First-principles data

HSE06 on r²SCAN geometries predicts that an O atom (bonded to 1 In, 1 Ga and 2 Zn; 3.76 Å from the defect) at interstitial H (charge -1; as a hydroxyl; nearest metals In at 2.5 Å, In at 2.6 Å, Zn at 2.6 Å, Zn at 2.7 Å and Zn at 2.7 Å) in non-crystalline In–Ga–Zn oxide with [In]:[Ga]:[Zn] = 3:1:2 (remark: such values missed their lab check; a learned potential made the glass; metals trap two of the electrons, and in HSE06 such forms are almost never as stable as charge +1; includes a lasting rearrangement of the glass) has an oxygen-17 quadrupolar coupling C_Q of -4.13 MHz.
HSE06 on r²SCAN geometries predicts that an O atom (bonded to 1 In and 2 Ga; 3.93 Å from the defect) at an O vacancy with one H 6.0 Å away (charge -1; as H on metal; the missing O was bonded to 1 In and 2 Ga; the metals nearest to the vacant site are In at 2.0 Å, Zn at 2.3 Å, Ga at 2.5 Å, Ga at 3.0 Å and In at 3.1 Å) in non-crystalline In–Ga–Zn oxide with [In]:[Ga]:[Zn] = 2:3:1 (remark: such values missed their lab check; a learned potential made the glass; it may ionize in a larger cell; metals trap two of the electrons, and in HSE06 such forms are almost never as stable as charge +1) has an oxygen-17 quadrupolar coupling C_Q of 5.49 MHz.
LAK on r²SCAN geometries predicts that an O atom (bonded to 2 In and 1 Ga; to 2 In and 2 Ga without the defect; 2.78 Å from the defect) at an O vacancy holding two H (charge 0; as two H on metals; the missing O was bonded to 3 In and 1 Ga; nearest metals In at 1.9 Å, In at 2.1 Å, Ga at 2.4 Å, In at 2.5 Å and In at 3.9 Å) in non-crystalline In-Ga oxide of metal composition In:Ga = 1:1 (remark: such values missed their lab check; a learned potential made the glass) has an oxygen-17 quadrupolar coupling C_Q of 4.14 MHz.
r2SCAN gives an O atom (bonded to 2 In and 2 Zn; 2.52 Å from the defect) at interstitial H (charge -1; as a hydroxyl; nearest metals Zn at 2.1 Å, Zn at 2.3 Å, Zn at 2.4 Å, In at 2.5 Å and In at 2.7 Å) in non-crystalline In–Ga–Zn oxide with [In]:[Ga]:[Zn] = 2:1:3 (remark: such values missed their lab check; a learned potential made the glass; the structure isn't a minimum in HSE06; metals trap two of the electrons, and in HSE06 such forms are almost never as stable as charge +1; includes a lasting rearrangement of the glass) an oxygen-17 quadrupolar coupling C_Q of 3.17 MHz and an electric field gradient asymmetry parameter of 0.03.
r2SCAN gives an O atom (bonded to 2 Ga and 1 Zn; 3.91 Å from the defect) at an O vacancy (charge +2; the missing O was bonded to 3 Zn; nearest metals Zn at 2.1 Å, Zn at 2.7 Å, Zn at 2.7 Å, Ga at 3.2 Å and Zn at 3.3 Å) in non-crystalline Ga-Zn oxide of metal composition Ga:Zn = 1:2 (remark: such values missed their lab check; a learned potential made the glass; includes a lasting rearrangement of the glass) an oxygen-17 quadrupolar coupling C_Q of 5.27 MHz and an electric field gradient asymmetry parameter of 0.47.
r²SCAN with semicore states predicts that an O atom (bonded to 4 In at 2.06 to 2.25 Å) in non-crystalline In–Ga–Zn oxide with [In]:[Ga]:[Zn] = 10:1:1 (defect-free, quenched sample 5) (remark: such values missed their lab check; a learned potential made the glass; the sign means little, as η is near 1) has an oxygen-17 quadrupolar coupling C_Q of 1.48 MHz.
LAK on r²SCAN geometries gives an O atom (bonded to 1 In, 1 Ga and 2 Zn; 3.18 Å from the defect) at an O vacancy holding one H (charge -1; as H on metal; the missing O was bonded to 1 In, 1 Ga and 2 Zn; nearest metals Ga at 1.7 Å, Zn at 1.9 Å, Zn at 1.9 Å, In at 2.6 Å and Ga at 3.2 Å) in non-crystalline In–Ga–Zn oxide with [In]:[Ga]:[Zn] = 4:2:3 (remark: such values missed their lab check; a learned potential made the glass; metals trap two of the electrons, and in HSE06 such forms are almost never as stable as charge +1) an oxygen-17 quadrupolar coupling C_Q of 3.11 MHz.
LAK on r²SCAN geometries predicts that an O atom (bonded to 4 In at 2.06 to 2.25 Å) in amorphous In-Zn oxide (In:Zn = 2:1) (defect-free, quenched sample 4) (remark: such values missed their lab check; a learned potential made the glass; the sign means little, as η is near 1) has an oxygen-17 quadrupolar coupling C_Q of 2.39 MHz.
LAK on r²SCAN geometries gives an O atom (bonded to 4 In at 2.14 to 2.31 Å) in amorphous In-Zn oxide (In:Zn = 5:1) (defect-free, quenched sample 7) (remark: such values missed their lab check; a learned potential made the glass) an oxygen-17 quadrupolar coupling C_Q of 1.91 MHz.
HSE06 on r²SCAN geometries predicts that an O atom (bonded to 2 Ga and 1 Zn; 2.63 Å from the defect) (the lower in coupling of 2 such) at an O vacancy with one H 3.7 Å away (charge -1; as H on metal; the missing O was bonded to 2 Ga and 1 Zn; the metals nearest to the vacant site are Zn at 1.4 Å, In at 1.9 Å, Zn at 2.3 Å, Ga at 3.0 Å and Zn at 3.3 Å) in amorphous In-Ga-Zn oxide (In:Ga:Zn = 1:1:2) (remark: such values missed their lab check; a learned potential made the glass; metals trap two of the electrons, and in HSE06 such forms are almost never as stable as charge +1) has an oxygen-17 quadrupolar coupling C_Q of 5.09 MHz.
HSE06 on r²SCAN geometries gives an O atom (bonded to 3 In; 3.90 Å from the defect) at two interstitial H from a split H2 (charge 0; as one H on metal and a hydroxyl; the metals nearest to either H are In at 1.7 Å, In at 2.7 Å, In at 2.8 Å, In at 2.9 Å and In at 3.2 Å) in amorphous In2O3 (remark: such values missed their lab check; a learned potential made the glass; includes a lasting rearrangement of the glass) an oxygen-17 quadrupolar coupling C_Q of 6.36 MHz.
LAK on r²SCAN geometries gives an O atom (bonded to 2 In and 1 Ga; 3.23 Å from the defect) at interstitial H (charge -1; as H on metal; nearest metals In at 1.8 Å, In at 1.9 Å, Ga at 2.8 Å, In at 3.1 Å and In at 3.4 Å) in non-crystalline In-Ga oxide of metal composition In:Ga = 3:1 (remark: such values missed their lab check; a learned potential made the glass; usually not the lowest form at this charge) an oxygen-17 quadrupolar coupling C_Q of 4.55 MHz.